We ran M08-SO on Cu2CdSnS4 (space group Fmm2) and found that its calculated band gap E$_g$ is 3.37 eV. Experiment gives Cu2CdSnS4 (tetragonal, I-42m) a band gap of 1.4 eV.
We ran r²SCAN+rVV10 on the (110) surface of WCo2Al (space group P4/mmm) (7.6 Å film) and found that its calculated band gap E$_g$ is 0.00 eV.
We ran hybrid DFT (HSE06) on the (100) surface of MgNb2Ir2 (space group P4/mbm) (11.5 Å film) and found that its calculated band gap E$_g$ is 0.00 eV.
When NiPdCo$_4$ (space group P$\bar{6}$m2, No. 187) is calculated with PBEsol+DMFT, the calculated band gap E$_g$ is 0.00 eV.
We ran DFT (LDA) on PdSrSi$_3$ (space group Fmm2, No. 42) and found that its calculated band gap E$_g$ is 0.00 eV.
We ran DFT-PBEsol on the (11$\bar{2}$0) surface plane of CuCoRu$_2$ (space group P$\bar{6}$m2, No. 187) (7.8 Å film) and found that its calculated band gap E$_g$ is 0.00 eV.
When the (1 1 0) surface plane of ZrMnSrN$_3$ (space group P2$_1$/m, No. 11) (9.0 Å film) is calculated with DFT-PBEsol, the calculated band gap E$_g$ is 0.16 eV.
We ran HSE06+D3(BJ) on LaLu$_3$O$_4$Bi$_4$S$_8$ (space group I4mm, No. 107) and found that its calculated band gap E$_g$ is 1.24 eV.
When Mg$_3$Ca (space group P6$_3$/mmc, No. 194) is calculated with hybrid DFT (HSE06), the calculated band gap E$_g$ is 0.00 eV.
We ran hybrid DFT (HSE06) on the (11-20) surface of Ni2CuAl4 (space group R-3m) (8.1 Å film) and found that its calculated band gap E$_g$ is 0.00 eV.
We ran HISS on the (0 1 0) surface plane of Sn$_5$MgTe$_6$ (space group C2/m, No. 12) (19.8 Å film) and found that its calculated band gap E$_g$ is 0.70 eV.
When a (0001)-cut slab of AuPt$_2$ (about 14 Å thick ({111} on the underlying cubic axes), with Ir for the outermost Pt) is calculated with DFT-PBEsol, the calculated band gap E$_g$ is 0.00 eV.